| Formula | Symmetry | Theory | Result | lab value |
|---|---|---|---|---|
| Li5Sc4NbRh4HgSn5 | I-4 | r²SCAN | density 7.42 g/cm³; energy above competing phases -10 meV/atom; cohesive energy 4.16 eV/atom | - |
| K2O | P-3m1 | HSE06+D3 | computed least direct gap 3.11 eV; density 2.42 g/cm³; energy above competing phases 122 meV/atom | K2O (cubic, Fm-3m): density = 2.32 g/cm³ (298 K) |
| (2 1 0)-oriented CdTeSe surface | P2_13 | r²SCAN | surface energy 0.26 J/m2 | - |
| LaTi7O12 | P1 | r²SCAN+U | energy of formation -3.20 eV/atom | - |
| RaTl | Cmcm | r²SCAN | bulk modulus 20 GPa | - |
| BeSnO3 | Cmcm | a fit to the RPA's screening (on r²SCAN's bands) | inverse range of the screening 1.44 Å⁻¹ | - |
| ordered Sb2Se2.5S0.5 | P2_1 | Meep, on r²SCAN+rVV10 with the gap of HSE06 | wire-grid extinction ratio at 365 nm 39.3 dB; wire-grid transmittance at 365 nm 58 % | - |
| Se5S | C2/c | HSE | computed least direct gap 1.65 eV | - |